DFT results

crystal  space group  case  theory  remark  result  experiment
8H-ZnS  P63mc  -  PBEsol+D3(BJ)  -  calculated largest energy gap near the Fermi level 2.330 eV; calculated occupied-unoccupied gap 2.330 eV  band gap = 3.83 eV (8H)
CdHgZn4S6  P3m1  neutral S vacancy (site 1 of 6), 36-atom cell  sX-LDA  -  calculated largest energy gap near the Fermi level 2.133 eV; calculated occupied-unoccupied gap 2.133 eV  -
RaSrNiWO6  F-43m  -  DD-RSH-CAM  not the ground state  calculated largest energy gap near the Fermi level 5.183 eV; calculated occupied-unoccupied gap 5.183 eV; maximum spin magnetic moment on a single atom 1.869 μ_B  -
Pb3TiO5  P21  Ag substituting for Pb (site 2 of 3), 16.7% Ag  vdW-DF-cx+U  doubtful: the moment doesn't fit the electron count, so bands are partly filled on this k-mesh  calculated largest energy gap near the Fermi level 1.273 eV; calculated occupied-unoccupied gap 0.000 eV  -